DFT-PBEsol gives SnZrI5Cl (space group P1) a volume of 37 A^3/atom.

DFT-r2SCAN predicts that CoZn3N (space group P4/mmm, No. 123) (-2% uniaxial strain along [001]) has a volume of 12 A^3/atom.

DFT-r2SCAN gives Zn2SeTe (space group Pmmn, No. 59) a volume of 21 A^3/atom.

DFT-r2SCAN gives Sr3SeTe2 (space group P-3m1, No. 164) a volume of 35 A^3/atom.

DFT-PBEsol gives Ir2CaAs2 (space group I4/mmm, No. 139) a volume of 19 A^3/atom.

DFT-PBEsol predicts that ZnCuSr2O4 (space group P4/mmm, No. 123) has a volume of 16 A^3/atom.

PET-MAD-S 1.6 (machine-learned potential) gives GaAu2BaGe (space group I-4m2, No. 119) a volume of 23 A^3/atom.

DFT-r2SCAN predicts that CdHgBe4S6 (space group P3m1) has a volume of 18 A^3/atom.